DFT results

r2SCAN gives Bi6F2O14P2Zn [C2/c] a volume of 14.8 Å³ per atom.
r2SCAN+rVV10 gives Br8Pb3Tl2 [C2/m] a m_h at 20° to the (001) plane normal of 0.45 m_0, a hole eff. mass (b direction) of 2.5 m_0 and a hole effective mass along [10−1] of 2.9 m_0.
r2SCAN predicts that Li4S8SbSc3 [R-3m] has an effective mass of holes in the a–b plane of 0.58 m_0 and a hole effective mass along the c axis of 1.4 m_0.
r2SCAN shifted to the HSE06 gap predicts that K2MgO10P2W [P41212] has a direct optical absorption onset E_onset at 1 μm⁻¹ of 4.95 eV, a theoretical absorption onset relative to the band gap of 0.00 eV, a direct optical absorption onset E_onset at 10 μm⁻¹ of 5.32 eV, a direct absorption coefficient at 589 nm of 0.00 per μm and an ideal solar cell efficiency for a 0.5 μm thick absorber with direct absorption only of 0.0 %.